{"formula": "gas-phase dissociative electron attachment e⁻ + PH2(iPr) → PH(iPr) + H⁻", "xc": "B2GP-PLYP-D3(BJ)//ωB97X-D3(BJ)", "remark": "not checked against measurements", "thermochemical threshold at 0 K [eV]": 2.83}
{"formula": "gas-phase dissociative electron attachment e⁻ + MgCpBr → MgBr⁻ + Cp", "xc": "ωB97M-V//ωB97X-D3(BJ)", "remark": "not checked against measurements", "thermochemical threshold at 0 K [eV]": 1.92}
{"formula": "F⁻ + C2HF⁺ ion-pair channel of gas-phase CF2=CH under electron impact", "case": "parent molecule: 2,2-difluorovinyl radical", "xc": "r²SCAN-D4//ωB97X-D3(BJ)", "remark": "not checked against measurements", "thermochemical threshold at 0 K [eV]": 10.63}
{"formula": "gas-phase ion-pair formation e⁻ + Sn(OMe)2 → Sn(OMe)⁺ + OCH3⁻ + e⁻", "xc": "r²SCAN-D4//ωB97X-D3(BJ)", "remark": "not checked against measurements", "thermochemical threshold at 0 K [eV]": 8.45}
{"formula": "gas-phase dissociative ionization e⁻ + HfCp(OMe) → Hf(OMe) + Cp⁺ + 2 e⁻", "xc": "r²SCAN-D4//ωB97X-D3(BJ)", "remark": "not checked against measurements", "thermochemical threshold at 0 K [eV]": 12.49}
{"formula": "dissociative electron capture by gaseous CBr2I to give CBr2⁻ and atomic iodine", "xc": "PBE0-D3(BJ)//ωB97X-D3(BJ)", "remark": "not checked against measurements", "thermochemical threshold at 0 K [eV]": -0.08}
{"formula": "gas-phase dissociative electron attachment e⁻ + WCl5(OiPr) → WCl4(OiPr) + Cl⁻", "xc": "ωB97M-V//ωB97X-D3(BJ)", "remark": "not checked against measurements; far from the other functionals", "thermochemical threshold at 0 K [eV]": -1.53}
{"formula": "gas-phase ion-pair formation e⁻ + Co(EtCp) → Co⁺ + EtCp⁻ + e⁻", "xc": "r²SCAN-D4//ωB97X-D3(BJ)", "remark": "not checked against measurements", "thermochemical threshold at 0 K [eV]": 9.15}
{"formula": "dissociative electron attachment to gas-phase CoCl(OH) producing CoCl⁻ and OH", "xc": "CCSD(T)//ωB97X-D3(BJ)", "remark": "not checked against measurements", "thermochemical threshold at 0 K [eV]": 2.83}
{"formula": "gas-phase electron-impact dissociative ionization CHClBrI + e⁻ → Cl⁺ + CHBrI + 2e⁻", "xc": "PBE0-D3(BJ)//ωB97X-D3(BJ)", "thermochemical threshold at 0 K [eV]": 16.06}
{"formula": "gas-phase dissociative electron attachment e⁻ + GeCl2(py) → GeCl(py)⁻ + Cl", "case": "py: pyridine", "xc": "B2GP-PLYP-D3(BJ)//ωB97X-D3(BJ)", "remark": "not checked against measurements", "thermochemical threshold at 0 K [eV]": 3.24}
{"formula": "electron-impact ion-pair formation from gas-phase TeO2Cl giving TeO2⁺ and Cl⁻", "xc": "B2GP-PLYP-D3(BJ)//ωB97X-D3(BJ)", "remark": "not checked against measurements", "thermochemical threshold at 0 K [eV]": 8.24}
{"formula": "gas-phase dissociative ionization e⁻ + SbH2(OEt) → SbH(OEt)⁺ + H + 2 e⁻", "xc": "CCSD(T)//ωB97X-D3(BJ)", "remark": "not checked against measurements", "thermochemical threshold at 0 K [eV]": 10.30}
{"formula": "the gas-phase dissociative ionization e⁻ + YCl2I → YClI + Cl⁺ + 2 e⁻", "xc": "B2GP-PLYP-D3(BJ)//ωB97X-D3(BJ)", "remark": "not checked against measurements", "thermochemical threshold at 0 K [eV]": 18.10}
{"formula": "the gas-phase dissociative ionization e⁻ + Si(CH2SiMe3)F3 → Si(CH2SiMe3)F2 + F⁺ + 2 e⁻", "xc": "B2GP-PLYP-D3(BJ)//ωB97X-D3(BJ)", "remark": "not checked against measurements", "thermochemical threshold at 0 K [eV]": 24.34}
{"formula": "the gas-phase dissociative ionization e⁻ + OiPr → MeCHO⁺ + CH3 + 2 e⁻", "case": "parent molecule: isopropoxyl radical", "xc": "PBE0-D3(BJ)//ωB97X-D3(BJ)", "remark": "not checked against measurements", "thermochemical threshold at 0 K [eV]": 10.37}
{"formula": "dissociative electron capture by gaseous TiClBr to give TiBr⁻ and atomic chlorine", "xc": "B2GP-PLYP-D3(BJ)//ωB97X-D3(BJ)", "remark": "not checked against measurements", "thermochemical threshold at 0 K [eV]": 3.86}
{"formula": "dissociative electron capture by gaseous IrS3 to give IrS2⁻ and atomic sulfur", "xc": "r²SCAN-D4//ωB97X-D3(BJ)", "remark": "not checked against measurements", "thermochemical threshold at 0 K [eV]": 1.33}
{"formula": "gas-phase dissociative electron attachment e⁻ + CuCl(CNMe) → Cu(CNMe) + Cl⁻", "case": "CNMe: methyl isocyanide", "xc": "r²SCAN-D4//ωB97X-D3(BJ)", "remark": "not checked against measurements", "thermochemical threshold at 0 K [eV]": 1.73}
{"formula": "the gas-phase dissociative ionization e⁻ + Hf(NH2)(NMe2)2 → Hf(NMe2)2⁺ + NH2 + 2 e⁻", "xc": "PBE0-D3(BJ)//ωB97X-D3(BJ)", "remark": "not checked against measurements", "thermochemical threshold at 0 K [eV]": 9.94}
{"formula": "gas-phase ion-pair formation e⁻ + MoCpCl → MoCp⁺ + Cl⁻ + e⁻", "xc": "ωB97M-V//ωB97X-D3(BJ)", "remark": "not checked against measurements", "thermochemical threshold at 0 K [eV]": 7.47}
{"formula": "electron-impact ion-pair formation from gas-phase CH3Cl giving CH2Cl⁺ and H⁻", "xc": "r²SCAN-D4//ωB97X-D3(BJ)", "remark": "not checked against measurements", "thermochemical threshold at 0 K [eV]": 12.23}
{"formula": "gas-phase dissociative electron attachment e⁻ + TaCl2(OMe) → TaCl(OMe) + Cl⁻", "xc": "PBE0-D3(BJ)//ωB97X-D3(BJ)", "remark": "not checked against measurements; a ground state's spin is unsure", "thermochemical threshold at 0 K [eV]": 1.23}
{"formula": "dissociative electron capture by gaseous SiH4 to give SiH3⁻ and atomic hydrogen", "xc": "B2GP-PLYP-D3(BJ)//ωB97X-D3(BJ)", "remark": "not checked against measurements", "thermochemical threshold at 0 K [eV]": 2.57}